Computed values

When Ti3Mo5 [P4/mmm, #123] is calculated with OFR2 (remark: doubtful: it includes the strain energy of another functional's geometry), the energy difference ΔE with respect to the Cmmm phase is -47.31 meV per atom.